Computed values

Formula, System, Method, Remark, Average H nearest-neighbor distance [Å], Length of the shortest bond to hydrogen [Å], d_max(H–NN) [Å], H displacement from the substitutional site [Å], Average first-shell distance around the replaced atom in the undoped lattice [Å]
rutile GeO2 (P42/mnm) with a 2.08% H fraction on the O sublattice (1.5×10²¹ cm⁻³), "periodic array of neutral dopants, at the undoped r2SCAN lattice, site symmetry mm2", r2SCAN meta-GGA, not checked against measurements, 1.959, 1.821, 2.235, 0.14, 1.888